Simulation summary

formula & space group & system & theory & net magnetic moment μ [μ_B/atom] \\
\hline
CuMg₁₄MnO₁₆ & P4/mmm, tetragonal & - & DFT-r2SCAN & 0.2 \\
CdMn₂O₆Sn & R3, rhombohedral & - & DFT (LDA) & 0.8 \\
Br₂CoO₂Ti & - & ultrathin sheet, uniaxial ΔL/L_0 = -2% along the in-plane direction orthogonal to a shortest lattice vector & DFT (LDA) & 0.5 \\
CuGaInO₄ & R3m, rhombohedral & - & revPBE & 0.0 \\
CsF₆NiRh & Imma, orthorhombic & - & DFT-r2SCAN & 0.0 \\
O₆RuSr₂Zr & P4/mcc, tetragonal & - & DFT (LDA) & 0.0 \\
BiO₁₂V₇ & Cm, monoclinic & - & PBE+U & 0.7 \\
Li2CuF4 & P21/c & - & r²SCAN+D3(BJ) & 0.1 \\